Computed values

| crystal | symmetry | system | theory | result |
|---|---|---|---|---|
| Sc10TaNb9O40 | C2, no. 5 | - | r²SCAN | mass per unit volume 4.90 g cm⁻³; energy relative to competing phases 37 meV per atom; E_coh 7.00 eV per atom |
| Er2O2(SO4) | C2/c, no. 15 | - | r2SCAN, quasi-harmonic to first order | mean linear thermal expansion coefficient at 300 K from r2SCAN 10.4 10⁻⁶/K; average linear thermal expansion coefficient from 300 to 1000 K calculated with r2SCAN 11.7 10⁻⁶/K; r2SCAN Grüneisen parameter γ at 300 K 1.70; thermal pressure coefficient αK_T at 300 K calculated with r²SCAN 4.29 MPa/K |
| Cu2AsO4 | Pnma | - | r2SCAN+U | calculated band-gap energy 0.37 eV |
| NbMo5Ge5As7 | Cm, no. 8 | temperature: 300 | Boltzmann equation in PET-MAD, on a structure that the potential relaxed and DFT didn't | mean LTC at 300 K (phonon Boltzmann equation, machine-learned force field) 9.51 W/(m K); lattice thermal conductivity (LTC) along the highest-LTC direction, MLFF-based BTE, 300 K 10.41 W/(m K); phonon thermal conductivity κph in the direction where it is lowest, from the Boltzmann equation with an ML potential at 300 K 8.78 W/(m K); ratio of maximum to minimum directional lattice thermal conductivity at 300 K from the Boltzmann transport equation with a machine learning interatomic potential 1.19; average lattice thermal conductivity without isotope scattering at 300 K from the Boltzmann transport equation with a machine-learned interatomic potential 9.79 W/(m K); MLIP-predicted mean relative line width of the phonon modes at 300 K from the Peierls-Boltzmann equation 0.54 % |
| Ti3Ru3P2S(20-21) surface | P-6, no. 174 | - | r2SCAN+rVV10 | E_surf 2.00 J/m^2 |
| CsAu2Zn2 | I4/mmm, no. 139 | - | r²SCAN | net spin moment 0.00 μB per atom |
| PrNbO4 | C2/c | - | HSE | mass per unit volume 6.04 g cm⁻³; energy relative to competing phases -93 meV per atom |
| Sc2ZrS5 | C2/m | - | r²SCAN | formation energy per atom -2.03 eV per atom |
| PtTl2 | Fm-3m, no. 225 | - | r²SCAN | modulus of rigidity 19 GPa; Young modulus 51 GPa |
| IrSi3As3 | Cm, no. 8 | - | r²SCAN | mass per unit volume 6.41 g cm⁻³; energy relative to competing phases -21 meV per atom; E_coh 4.60 eV per atom |
| Cs6O | Fd-3m, no. 227 | - | r²SCAN | mass per unit volume 1.88 g cm⁻³; energy relative to competing phases 39 meV per atom; E_coh 1.47 eV per atom; density of states at the Fermi level 0.66 per eV per atom |
| KFe2P2 | I4/mmm, no. 139 | - | r²SCAN | compression modulus 41 GPa |
| Cs2CaGeCl6 | Fm-3m | - | r2SCAN+rVV10 | mass per unit volume 3.26 g cm⁻³; energy relative to competing phases 30 meV per atom; E_coh 3.69 eV per atom |
| TaVCo2Si2 | Pmc2_1, no. 26 | - | r²SCAN | compression modulus 241 GPa |
| HgZnTe2 | I-42d, no. 122 | temperature: 300 | derived from AMSET without the carriers' screening of phonons (r2SCAN's bands fitted to HSE06's, with spin-orbit coupling), and from the phonons' Boltzmann equation (r2SCAN) | figure of merit zT at 900 K and optimal hole doping, with κl scaled from its 300 K value 1.79 |
| TlCuO | P21/c | - | r2SCAN+U | average sound velocity vm 1.00 km s⁻¹; maximum sound velocity over all directions 2.50 km s⁻¹; min. single-crystal sound speed (all directions) 0.53 km s⁻¹; acoustic impedance Z (polycrystal) 17.2 MRayl; amorphous limit of the lattice thermal conductivity at 300 K from the Cahill model 0.30 W/(m K) |
| Y2Pt2O7 | Fd-3m | temperature: 300 | r²SCAN | lattice contribution to the thermal conductivity at 300 K, maximized over direction (Boltzmann equation, r2SCAN functional) 20.52 W/(m K); Tr(κL)/3 of the isotopically pure material at 300 K (BTE, r2SCAN functional) 20.56 W/(m K); Γ_4ph/Γ_total of heat-carrying phonons at 300 K (r2SCAN, BTE) 3.4 %; phonon mean free path at which the normalized cumulative κL reaches 0.5 (BTE with r2SCAN, T = 300 K) 200.7 nm; a-axis lattice thermal conductivity at 300 K (r2SCAN, phonon BTE) 20.52 W/(m K); lattice thermal cond. κ_latt ∥ b (T = 300 K, r2SCAN, Boltzmann eq.) 20.52 W/(m K) |
| Ag2ZnGeSe4 | I-4 | temperature: 300 | derived from AMSET without the carriers' screening of phonons (r2SCAN's bands fitted to HSE06's, with spin-orbit coupling), and from the phonons' Boltzmann equation (r2SCAN) | peak n-type ZT at 600 K with the lattice thermal conductivity scaled from 300 K 0.71 |
| CuGaWMo2O8 | Cmc21 | - | r²SCAN | modulus of rigidity 84 GPa; Young modulus 223 GPa |
| Sc4TiTaMo4C10(10-2) surface | P2/m, no. 10 | - | r²SCAN | E_surf 2.32 J/m^2 |
| AgRh2Ir3Sb4Te2Se6 | P-1, no. 2 | - | r2SCAN+rVV10 | net spin moment 0.00 μB per atom |
| Pd3S | R32, no. 155 | - | r²SCAN | calculated band-gap energy 0.00 eV |
| ScV5C6 | C2/m, no. 12 | - | r²SCAN | mass per unit volume 5.49 g cm⁻³; energy relative to competing phases 87 meV per atom; E_coh 6.62 eV per atom; density of states at the Fermi level 0.44 per eV per atom |
| ZrMoC2 | P63/mmc | - | r²SCAN | formation energy per atom -0.59 eV per atom |